Calculated properties

We ran r²SCAN-D4//ωB97X-D3(BJ) on the reaction GeHF2(g) + e⁻ → GeHF⁻(g) + F(g) (remark: not checked against measurements) and found that its thermodynamic threshold (T = 0 K) is 2.94 eV.
When the reaction Al* + 3 F* + 2 HNMe2(g) → Al vacancy + AlF(NMe2)2(g) + 2 HF(g) at a top Al atom (originally bonded to 5 F) on (01-12) surface of α-AlF3 at its pentacoordinate site (1.92 nm² cell) is calculated with r²SCAN+rVV10 (remark: this method missed its lab check on which materials etch), the ΔE_rxn per atom removed (overall reaction) is 7.71 eV.
We ran B2GP-PLYP-D3(BJ)//ωB97X-D3(BJ) on the gas-phase dissociative ionization e⁻ + RuCpCl(CO)2 → RuCpCl(CO) + CO⁺ + 2 e⁻ (remark: not checked against measurements) and found that its thermodynamic threshold (T = 0 K) is 15.71 eV.
We ran HSE06+D3(BJ)//r²SCAN+rVV10 on W_6 on clean α-Al2O3(0001) (lowest form found, unreacted with the surface) (remark: the same calculation in r2SCAN+rVV10 missed its lab check) and found that its average adatom–adatom binding energy per atom of the cluster, isolated-adatom reference (positive = attractive) is 3.05 eV, its binding energy per atom relative to free atoms (positive = bound) is 5.25 eV and its dissociation energy into adsorbed 4-atom and 2-atom clusters is 4.92 eV.
When the gas-phase dissociative electron attachment e⁻ + AlH(OiPr) → Al(OiPr) + H⁻ is calculated with r²SCAN-D4//ωB97X-D3(BJ) (remark: not checked against measurements), the thermodynamic threshold (T = 0 K) is 0.98 eV.
We ran r²SCAN+rVV10 on the reaction Zn-O + HF → Zn-F + H-O of one molecule with one Zn-O bond in amorphous InGaZnO4 (at one 2 Å bond picked for a low transition state, with the attacked Zn bonded to 4 O, and the leaving O to 1 Ga, 2 Zn and 1 In at angles of 111°, 120° and 122° to the bond) (remark: this method missed its lab check on reaction energies; a learned potential made the glass; other bonds change too; the search is unsure in glasses with a metal; the molecule falls apart with no barrier) and found that its free energy change of the reaction at 25 °C with every gaseous species at 1 bar is -0.03 eV, its free energy change of the reaction at 400 °C with every gaseous species at 1 bar is 0.55 eV and its free energy change of the reaction at 900 °C with every gaseous species at 1 bar is 1.29 eV.
When Co(CO)3(NO) adsorbed on bare C54-TiSi2(001) (coverage 0.64 per nm², reacted: split into CoC3O3 (on Si and Ti), N (on Si and Ti) and O (on Si and Ti), 1 Co-N and 1 N-O bonds opened) is calculated with rev-vdW-DF2 (remark: not checked against measurements; the thin slab distorts; the surface is metastable, as it has a lower form; other products may be lower), the reactive adsorption energy from the gas (negative if exothermic) is -7.49 eV.
We ran LAK on r²SCAN geometries on an O atom (bonded to 2 In and 2 Zn at 2.03 to 2.18 Å) in amorphous In-Ga-Zn oxide (In:Ga:Zn = 1:1:4) (defect-free, quenched sample 2) (remark: such values missed their lab check; a learned potential made the glass) and found that its nuclear quadrupole coupling constant C_Q of ¹⁷O is -2.07 MHz.
When an O atom (neighbours Zn at 1.92 Å (which has 3 O), Ga at 1.95 Å (3 O), Zn at 2.03 Å (4 O), In at 2.33 Å (6 O); 2.22 Å from the defect) at an O vacancy holding one H (charge -1; as H on metal; the missing O was bonded to 2 In, 1 Ga and 1 Zn; nearest metals In at 2.0 Å, Zn at 2.0 Å, Ga at 2.5 Å, In at 2.6 Å and Zn at 3.1 Å) in amorphous In-Ga-Zn oxide (In:Ga:Zn = 1:3:6) is calculated with LAK on r²SCAN geometries (remark: such values missed their lab check; a learned potential made the glass; the structure isn't a minimum in HSE06; metals trap two of the electrons, and in HSE06 such forms are almost never as stable as charge +1; includes a lasting rearrangement of the glass), the nuclear quadrupole coupling constant C_Q of ¹⁷O is -1.00 MHz and the EFG asymmetry parameter η is 0.56.
We ran r²SCAN+rVV10 on polar orthorhombic (Pca21) ZrO2 with Ge on 6.25% of the cation sites ((001) film at 0% biaxial strain, one quasi-random Zr30Ge2O64 cell, uniform polarization reversal with the polar and spacer layers swapping roles) (remark: not checked against measurements) and found that its energy barrier for polarization reversal is 15.8 meV per formula unit, its energy of the switched state relative to the initial state, with the dopant sites unchanged is 0.0 meV per formula unit and its ferroelectric polarization P_s along c, half of the total reversal 2P_s is 42.9 μC cm⁻².
When the reaction Hf(NEtMe)4 → Hf(NEtMe)3* + NEtMe* (Hf(NEtMe)4 = tetrakis(ethylmethylamido)hafnium) at a full inhibitor layer of butylphosphonic acid (bound by BuPO3H2 → PC4H10O3* + ½ H2; 5.7 per nm²) on bare Ru(0001) (1.57 nm² cell) is calculated with rev-vdW-DF2//r²SCAN+rVV10 (remark: not checked against measurements; a surface atom is drawn up, over an unknown barrier; the reference layer relaxed to a lower form; the top may be a constrained point on the way into the layer), the E_TS relative to the separated reactants is 6.61 eV and the ΔE_TS = E_TS(with inhibitor) − E_TS(without inhibitor), best site on each surface is 8.92 eV.
We ran PBEsol on perovskite SrTiO3 with 4 Ba for Sr in 8 formula units (one quasi-random cell, (001) film at -1% biaxial strain, space group P42mc, pseudocubic axes a ≤ b) (remark: the same calculation in PBEsol on the r2SCAN+rVV10 structure missed its lab check; for one orientation of the dopants) and found that its high-frequency dielectric constant along a is 6.33, its ε^∞_bb is 6.33 and its optical dielectric constant along the c axis is 5.72.
When a neutral B atom on Ge's site in Cl-covered Ge(001)-2×1 (1.28 nm² cell) is calculated with r²SCAN+rVV10, the ⟨d(B–host)⟩ for the bonds of B in the top atomic layer is 2.16 Å, the mean distance from B in the second atomic layer to its bonded host neighbours is 2.12 Å, the mean length of the B atom's bonds to the host (in the third atomic layer (between the dimer rows)) is 2.17 Å, the mean length of the B atom's bonds to the host (in the third atomic layer (under a dimer row)) is 2.12 Å, the mean length of the B atom's bonds to the host (in the fourth atomic layer (between the dimer rows)) is 2.16 Å and the mean length of the B atom's bonds to the host (in the fourth atomic layer (under a dimer row)) is 2.12 Å.
When the ligand transfer F* + AlCl(CH3)2 → Cl* + AlF(CH3)2, which hands Cl to a top Ga atom (originally bonded to 3 F and 2 O; already with 2 Cl in place of as many F) on fluorinated β-Ga2O3 (010) surface with an F coverage of 11.6 nm⁻² (1.37 nm² cell) is calculated with RPBE//r²SCAN+rVV10 (remark: not checked against measurements; the surface is metastable, as it has a lower form), the E_ads before reaction (negative = bound) is -0.85 eV.
When the gas-phase dissociative ionization e⁻ + ZrCl4(CO) → ZrCl3(CO) + Cl⁺ + 2 e⁻ is calculated with PBE0-D3(BJ)//ωB97X-D3(BJ) (remark: not checked against measurements), the thermodynamic threshold (T = 0 K) is 17.29 eV.
When the gas-phase dissociative ionization e⁻ + CuCp(OH2) → Cu(OH2)⁺ + Cp + 2 e⁻ is calculated with B2GP-PLYP-D3(BJ)//ωB97X-D3(BJ) (remark: not checked against measurements), the thermodynamic threshold (T = 0 K) is 9.28 eV.
We ran r²SCAN on HSE06 geometries on gold at the hafnium position (Au_Hf) in baddeleyite-type HfO2 (charge -2, spin 1/2, about C1 symmetry, nucleus: O with 2 Hf at 1.98 to 2.10 Å and 1 Au at 2.06 Å, 2.06 Å from the atom with the most spin) (remark: in a test radical the isotropic part was over 25% off the all-electron value) and found that its ¹⁷O Fermi contact term is -62.3 MHz and its anisotropic ¹⁷O hyperfine coupling constant b (A∥ = a + 2b) is -15.6 MHz.
When the Si–H bond-breaking reaction of silicon with HF in aqueous media (cluster model: Si(SiH3)3–H) (3 further explicit waters, etchant at 1 mol/L, direct path with no adduct) is calculated with ωB97M-V/SMD//B3LYP-D4 (remark: this method missed its lab check), the in vacuo electronic energy contribution to the free energy of activation at 25 °C is 90.3 kJ/mol, the continuum solvation component of the Gibbs free energy barrier at 25 °C is -30.5 kJ/mol, the zero-point energy contribution to the Gibbs free energy of activation at 25 °C is -4.1 kJ/mol, the thermal correction to ΔH‡ at 25 °C (ZPE not included) is 0.9 kJ/mol and the −TΔS‡ at 25 °C is 49.7 kJ/mol.
When an O vacancy in amorphous In-Ga-Zn oxide (In:Ga:Zn = 1:3:2) is calculated with DD-PBE0 (remark: a learned potential made the glass; not checked against measurements), the spread (σ) between samples of the ε(+2/0) level, each charge at its own most stable site is 0.20 eV.
When the second transition state in the aqueous cleavage of the Si-O bond of Si(OH)3-OGa(OH)2(H2O) (a cluster model of a silicate of Ga) by water (helped by H3PO4) (3 further explicit waters, etchant at 1 mol/L, associative path; at this point: 2 H transfers) is calculated with B3LYP-D4/C-PCM, the Si–O distance to the leaving group is 1.681 Å and the imaginary frequency magnitude is 655 cm⁻¹.
We ran rev-vdW-DF2 on CHC(O)CHC(C)O(ads) → CC(O)CHC(C)O(ads) + H(ads) on the Mo(111) surface (remark: this method missed its lab check) and found that its reaction barrier measured from the adsorbed reactant is 0.91 eV.
We ran r²SCAN+rVV10 on a cubic ZrO2 (111) slab model (space group P-43m, 8 cation layers, no substrate) (bare, held to its symmetry) (remark: not checked against measurements; keeps its phase only while its symmetry is held) and found that its effective co-ordination number of cation layer 1, counting inwards from the face whose vacuum level is higher is 6.5, its effective co-ordination number of cation layer 2, counting inwards from the face whose vacuum level is higher is 7.3, its effective co-ordination number of cation layer 3, counting inwards from the face whose vacuum level is higher is 7.3, its effective co-ordination number of cation layer 4, counting inwards from the face whose vacuum level is higher is 7.2, its effective co-ordination number of cation layer 5, counting inwards from the face whose vacuum level is higher is 7.2 and its effective co-ordination number of cation layer 6, counting inwards from the face whose vacuum level is higher is 7.3.
We ran RPBE on nitrogen diffusing interstitially in Fe (Im-3m, cubic) (ferromagnetic, at the highest saddle for diffusion in three dimensions, N next to 4 Fe) (remark: rough, from a coarse k-mesh) and found that its relaxation volume is 11.3 Å3.
When arsenic at the calcium position (As_Ca) in fluorite CaF2 is calculated with DD-RSH-CAM (remark: the host's gap may be too wide), the trap level E_t − E_v (+1/+3) is 5.82 eV, the trap depth E_c − E_t (+1/+3) is 7.52 eV, the trap level E_t − E_v (−2/−1) is 9.94 eV, the trap depth E_c − E_t (−2/−1) is 3.40 eV, the trap level E_t − E_v (−3/−2) is 10.34 eV and the trap depth E_c − E_t (−3/−2) is 3.01 eV.
When carbon at the nitrogen position (C_N) in β-Si3N4 (charge 0, spin 1/2, on the N site with 3 Si at a mean 1.73 Å, about C3h symmetry, nucleus: Si with 4 N at 1.73 Å, 4.32 Å from the atom with the most spin, mean of 6 alike) is calculated with HSE06 (remark: the isotropic part lacks core polarization), the ²⁹Si A-tensor principal component of least magnitude is -0.58 MHz, the intermediate-magnitude principal value of the ²⁹Si hyperfine tensor is -0.69 MHz and the ²⁹Si principal hyperfine coupling constant of largest magnitude is -1.53 MHz.
We ran transition-state theory on rev-vdW-DF2//r²SCAN+rVV10 on the reaction O-H* + RuCp2 → O-Ru(C5H5)* + CpH (RuCp2 = bis(cyclopentadienyl)ruthenium) at a full inhibitor layer of butylphosphonic acid (bound by BuPO3H2 + OH* → PC4H10O3* + H2O; 3.4 per nm²) on a-SiO2 with a surface OH coverage of 4.1 per nm² (1.45 nm² cell, gas at 10 Pa) (remark: not checked against measurements; a structure isn't fully relaxed; from a constrained structure, not a true saddle; one patch of a glass that a learned potential made; the slab has a lower form; with estimated vibrations) and found that its log10 of the forward rate constant from the adsorbed state (s⁻¹) at 250 °C is -54.3.
We ran HSE06 on a tellurium substitutional (Te_C) in cubic diamond (C) (charge -1, 1 unpaired electron, Te relaxed off the site) (remark: from a small supercell, whose images affect the defect strongly) and found that its d(Te–C) for the nearest C atom among the neighbours of Te and of its original site is 1.97 Å, its Te–C stretching force constant for the nearest C among the neighbors of Te and of its initial site is 21.4 eV/Å², its tellurium–carbon separation (2nd closest C atom neighbouring Te or its initial position) is 1.99 Å, its k_stretch(Te–C) for the 2nd nearest C neighbouring Te or its starting site is 18.5 eV/Å², its Te–C distance (3rd to 4th nearest C among the neighbors of Te and of its initial site) is 2.01 Å and its Te–C stretching force constant for the 3rd to 4th nearest C among the neighbors of Te and of its initial site is 18.0 eV/Å².
When SiBr4/t-MoSi2(112) (Si-terminated) is calculated with rev-vdW-DF2 (remark: this method missed its lab check), the adsorption energy ΔE_ads (exothermic negative) is -0.54 eV and the formation energy relative to HBr(g), SiH4(g) and H2(g) is -3.53 eV.
When Ir2P (Fm-3m, cubic) is calculated with r²SCAN + spin-orbit coupling (remark: not checked against measurements; the lattice has imaginary phonons at 295 K in one or more functionals), the Sharvin conductance per unit area through the (001) plane is 0.797 ×10¹⁵ S/m², the Sharvin conductance per unit area through the (110) plane is 0.794 ×10¹⁵ S/m², the Sharvin conductance per unit area through the (111) plane is 0.812 ×10¹⁵ S/m² and the ballistic conductance per area, mean over all planes is 0.796 ×10¹⁵ S/m².
We ran HSE06 on r²SCAN+rVV10 geometries on non-polar orthorhombic (Pbcn) Hf0.5Zr0.5O2 with Mg on 3.12% of the cation sites and compensating vacancies on 1.56% of the O sites (stress-free, one quasi-random Zr16Hf15MgO63 cell) (remark: not checked against measurements) and found that its total energy relative to the ferroelectric orthorhombic phase (Pca21) is 40.2 meV per formula unit.
We ran scalar-relativistic r²SCAN on an isolated pair of neutral Zn and Ge atoms (lowest electronic state found, spin-unrestricted) and found that its S² expectation value at an internuclear distance of 2 Å is 2.01 and its S² expectation value at an internuclear distance of 2.2 Å is 2.01.
When silicon at the hafnium position (Si_Hf) in ZrHfO4 (Pc, monoclinic) (polar orthorhombic phase, Hf and Zr in alternate (001) planes, charge -1, spin 1/2, about C1 symmetry, nucleus: Hf with 7 O at 2.11 to 2.26 Å, 3.28 Å from the atom with the most spin) is calculated with DD-PBE0 on HSE06 geometries (remark: the isotropic part lacks core polarization), the isotropic hyperfine coupling constant of ¹⁷⁷Hf is 10.8 MHz and the axial hyperfine constant b of hafnium-177 with A∥ = a + 2b is 0.85 MHz.